Calculated properties

fluorite-type NiSi2
functional: DFT (LDA)
density of states within about 0.4 eV of the Fermi level: 0.286 states/eV per atom

Ru2RhCoAl4 in R3m, (11-20) surface, 6.2 Å film
functional: DFT (LDA)
remark: doubtful: it includes the strain energy of another functional's geometry
surface energy: 2.61 J/m2